| Formula | Symmetry | System | Theory | Remark | Result |
|---|---|---|---|---|---|
| β-gallia | - | In_{Ga}–Fe_{Ga} complex, charge +1, spin 2, on the Ga site with 6 O at a mean 2.00 Å and the Ga site with 6 O at a mean 2.00 Å, about C1 symmetry, nucleus: O with 3 Ga at 1.86 to 2.07 Å and 1 Fe at 2.10 Å, 2.1 Å from the atom with the most spin | PBEsol on HSE06 geometries | the ground state is unsure | isotropic ¹⁷O hyperfine coupling a -12.8 MHz; axial ¹⁷O hyperfine coupling b (A∥ = a + 2b) -4.49 MHz; quadrupole coupling eQVzz/h of ¹⁷O -2.43 MHz; net spin on the atom (in its Voronoi cell) 0.110 electrons |
| monoclinic HfO2 | P21/c | interstitial Rh, charge +2, spin 1/2, about Ci symmetry, nucleus: Hf with 7 O at 2.02 to 2.29 Å, 4.72 Å from the atom with the most spin, mean of 2 alike | HSE06 hybrid DFT | hardly checked against measurements for such a metal; the isotropic part lacks core polarization | isotropic ¹⁷⁷Hf hyperfine coupling a 6.84 MHz; axial ¹⁷⁷Hf hyperfine coupling b (A∥ = a + 2b) 1.23 MHz |
| gallium(III) antimonide (GaSb) | F-43m | sheared along [11-2] on the (111) plane with hydrostatic pressure held at 4 GPa, remaining stresses relaxed, stress and strain referenced to the hydrostatically compressed crystal | r2SCAN meta-GGA | - | strain enthalpy (at 1.4% shear strain) 0.5 meV/atom; strain enthalpy (at 3.5% shear strain) 3.0 meV/atom; strain enthalpy (at 7% shear strain) 11.5 meV/atom; strain enthalpy (at 10.5% shear strain) 24.7 meV/atom; strain enthalpy (at 14% shear strain) 41.8 meV/atom; strain enthalpy (at 17.5% shear strain) 61.7 meV/atom |
| amorphous In-Zn oxide (In:Zn = 5:1) | - | O atom (bonded to 3 In at 2.06 to 2.22 Å), defect-free, quenched sample 7 | HSE06 on r2SCAN geometries | such values missed their lab check; a learned potential made the glass | quadrupole coupling C_Q of ¹⁷O 4.66 MHz |
| indium zinc oxide (amorphous, 2 In per 1 Zn) | - | O atom (bonded to 4 In; 2.78 Å from the defect) at an O vacancy (charge +2; the missing O was bonded to 2 In and 2 Zn; nearest metals Zn at 2.1 Å, In at 2.4 Å, Zn at 2.5 Å, In at 2.7 Å and In at 3.2 Å) | r2SCAN meta-GGA | not checked against measurements; a learned potential made the glass; without the cell's charged background, about 0.2 eV higher per unit of positive charge; with the core hole its sign may differ | initial-state O 1s binding-energy shift (relative to its element's mean in the defect-free film) 0.39 eV; initial-state O 1s binding-energy shift (relative to the same atom without the defect) 0.15 eV |
| θ-aluminium oxide | C2/m | Si_{Al}–Mg_{Al} complex, lowest-energy structure taken separately for each charge | HSE06 hybrid DFT | the pair may not be bound; not checked against measurements | lowest principal value of the elastic dipole (positive if it expands the crystal) (charge -2, Fermi level at the valence band top) 4.1 eV; middle principal value of the elastic dipole (positive if it expands the crystal) (charge -2, Fermi level at the valence band top) 12.5 eV; highest principal value of the elastic dipole (positive if it expands the crystal) (charge -2, Fermi level at the valence band top) 21.6 eV |
| diamond cubic elemental silicon | Fd-3m | Se_{Si}–Se_{Si} complex, charge +1, spin 1/2, about D3d symmetry, nucleus: Si with 4 Si at 2.35 to 2.36 Å, 4.41 Å from the atom with the most spin, mean of 6 alike | DD-PBE0 on HSE06 geometries | probably depends on the cell's size; sensitive to the k-mesh | net spin on the atom (in its Voronoi cell) 0.002 electrons |
| amorphous In-Ga-Zn oxide (In:Ga:Zn = 2:3:1) | - | O atom (bonded to 1 In, 1 Ga and 1 Zn; 2.73 Å from the defect) at an O vacancy (charge +2; the missing O was bonded to 2 In and 1 Ga; nearest metals In at 1.7 Å, Ga at 2.1 Å, In at 2.5 Å, Ga at 2.8 Å and Zn at 3.0 Å) | HSE06 on r2SCAN geometries | such values missed their lab check; a learned potential made the glass; includes a lasting rearrangement of the glass | quadrupole coupling C_Q of ¹⁷O 6.21 MHz |
| cyclo[C(CHCH2)CH(O)CHCHCH] adsorbed on Rh(100) | - | - | optB88-vdW//rev-vdW-DF2 | the same calculation in rev-vdW-DF2 missed its lab check | formation energy (against CH4(g), H2O(g) and H2(g)) 5.76 eV |
| MgZnO2 (Pmc21) with Al replacing 6.25% of the Mg atoms, i.e. 1.3×10²¹ Al atoms per cm³ | - | periodically doped ordered alloy, neutral impurities, r2SCAN cell parameters from before doping | r2SCAN meta-GGA | the same calculation in HSE06 missed its lab check | change from spin-orbit coupling in the optical effective mass (undoped host with as many electrons in rigid bands) 0.0 % |
| MgZnSe2 | P-4m2 | Rh_{Mg}, ordered phase of the alloy | HSE06 hybrid DFT | - | zero phonon line (hole capture at charge -1) 2.26 eV; relaxation energy (hole capture at charge -1) 0.41 eV; mean phonon energy (hole capture at charge -1) 20 meV; lower bound on the Huang Rhys factor (hole capture at charge -1) 20.1; classical barrier to nonradiative capture (hole capture at charge -1) 2.11 eV; emission peak if radiative (hole capture at charge -1) 1.85 eV |
| elementary step AlH(CH3)2* → AlH(CH3)* + CH3* on the Al/Ni termination of NiAl(110) in the presence of 22.4 preadsorbed Ni atoms/nm² | - | 0.94 nm² surface supercell | harmonic transition-state theory on r2SCAN+rVV10//rev-vdW-DF2 | the same calculation in rev-vdW-DF2 missed its lab check on clean surfaces' barriers; the surface itself rearranges; may include the slab's own magnetism; the program warned about an electronic state; the layer rearranges into a higher form than its reference, and a lower one may exist; an adsorbed state may be short-lived; it may split as it lands | log10 of the forward rate constant in s⁻¹ (200 °C) 9.7; log10 of the forward rate constant in s⁻¹ (300 °C) 10.3; log10 of the forward rate constant in s⁻¹ (400 °C) 10.7 |
| ZB gallium(III) arsenide | - | H_{i}–Ga_{As} complex, spin-1/2 center with charge 0, near-Cs symmetry | r2SCAN on HSE06 geometries | - | net spin on all the As atoms 0.41 electrons; net spin on all the Ga atoms 0.55 electrons; net spin on all the H atoms 0.04 electrons |
| bulk ZrF4 | C2/c | etch reaction ZrF4(s) + Hacnac(g) → ZrF3(acnac)(g) + HF(g) (acnac = 4-iminopent-2-en-2-olate) | RPBE//r2SCAN+rVV10 | only r2SCAN+rVV10 has a lab check's verdict | overall reaction energy per atom removed 0.57 eV |
| transition state of the gas-phase ligand exchange Pt(CH3)3Cp + GeH4 → PtH(CH3)2Cp + GeH3CH3 | - | singlet-state reaction | ωB97X-D3(BJ) | - | Pt-C distance (breaking bond) 2.17 Å; Pt-C Mayer bond order (breaking bond) 0.75; Ge-H distance (breaking bond) 1.85 Å; Ge-H Mayer bond order (breaking bond) 0.33; Pt-H distance (forming bond) 1.61 Å; Pt-H Mayer bond order (forming bond) 0.53 |
| amorphous Hf2Si2O5N2 | - | reaction Hf-O + NH3 → Hf-NH2 + H-O of one molecule with one Hf-O bond, at one 2.03 Å bond picked as typical, with the attacked Hf bonded to 5 O and 1 N, and the leaving O to 1 Si and 2 Hf at angles of 84° and 131° to the bond, at the transition state | r2SCAN+rVV10 | a learned potential made the glass; other bonds change too; the attacked bond doesn't fully break | imaginary wavenumber with the rest of the glass held still 273 cm-1; distance from the attacked Hf to the leaving O 2.20 Å; distance from the attacked Hf to the molecule's N 2.42 Å; distance from the molecule's N to the transferred H 2.39 Å; distance from the leaving O to the transferred H 0.98 Å |
| hafnium zirconate (HfZrO4) | Pc | Ti_{Hf}–C_{O} complex, polar orthorhombic phase, Hf and Zr in alternate (001) planes, charge +1, spin 1/2, on the O site with 2 Hf and 1 Zr at a mean 2.11 Å, about C1 symmetry, nucleus: Hf with 6 O at 2.10 to 2.29 Å and 1 C at 2.29 Å, 2.29 Å from the atom with the most spin | PBEsol on HSE06 geometries | hardly checked against measurements for such a metal; this charge is never the stable one; the isotropic part lacks core polarization | isotropic ¹⁷⁷Hf hyperfine coupling a 57.3 MHz; axial ¹⁷⁷Hf hyperfine coupling b (A∥ = a + 2b) 8.49 MHz |
| gaseous Ta(NH2)3I2 | - | - | ωB97X-D3(BJ) | - | dipole moment 1.51 D |
| clean RuO2(110) surface | - | ordered monolayer of the phosphonic acid C18H39O3P (R-PO(OH)2 → RPO3H* + H*, R = octadecyl, H* on a surface anion), grafting density 3.4 molecules/nm², 2 per simulation cell | rev-vdW-DF2 | this kind of calculation missed its lab check; r2SCAN+rVV10's magnetism here may be an artefact; such tilts were far too large; a proton has passed between the heads, so the equation gives their average form; without spin, though the layer may be magnetic | mean tilt of the tails from the surface normal 53.5 degrees |
| low-cristobalite SiO2(101) (single-silanol coverage: 4.9 nm⁻²) | - | band of the antisymmetric Hf-Cl stretch of Cl bonded to Hf (one mode per cell) at the reacting site after the step Ge-O-H* + HfCl4 → Ge-O-HfCl3* + HCl (earlier: GeCl4 binds at O-H and loses Cl as HCl, then H2O replaces the grafted group's Cl with OH, releasing HCl (three times)), 1.6 nm² supercell | r2SCAN+rVV10 | not checked against measurements; the product may have lower forms; less sure, as it couples to atoms that were held | infrared intensity (per cell, field normal to the surface) 0.0 km/mol |
| ruthenium metal (Ru) | P63/mmc | pair of boron and oxygen interstitials, 96-site cell, pair separation 4.85 Å, no common host neighbours, B with 6 and O with 4 Ru neighbours | r2SCAN meta-GGA | not checked against measurements; may not be converged with the cell's size | binding energy (positive if they attract) 0.043 eV |
| monoclinic As2Se3 | P21/c | Ge on Se's site, on the 4e site with 2 As neighbours at a mean 2.43 Å | HSE06 hybrid DFT | a charge may not be stable; a further charge may be stable | highest stable charge 4 e |
| bare Cu(111) surface | - | surface Cu atom (bonded to 9 Cu, and to B of the adsorbate; level with the adsorbate-free surface's top heavy atom; one of 2 alike) beside the adsorbed product of the step BH3 → BH2* + H*, adsorbate coverage of 1.14 per nm² | PBEsol ΔSCF on r2SCAN+rVV10 geometries | its lab check passed, but had no case like this; the product may have lower forms | core-level Cu 2p3/2 binding energy (from the Fermi level, calibrated to one measured line) 932.83 eV; core-level Cu 2p3/2 binding-energy shift (relative to the substrate's own line) 0.02 eV |
| aqueous-phase In–N bond scission by HF + H3O⁺ in the InN model cluster In(OH)2(H2O)-NHIn(OH)2(H2O) | - | pathway with the new ligand coordinating to the metal first, 3 additional explicit waters, preformed etchant complex at 1 mol/L | ωB97M-V/C-PCM//B3LYP-D4 | this method missed its lab check; the change with temperature is unreliable; the metal has fewer neighbors than in many solids, so may react far more easily than its film; the metal may hold too few waters; ωB97M-V's barriers on metals are below measured ones; forms with a further bridge, which can be much lower, were left out | log10 of the Eyring rate per bond in s⁻¹ (80 °C, 1 mol/L of preassociated etchant) -1.4 |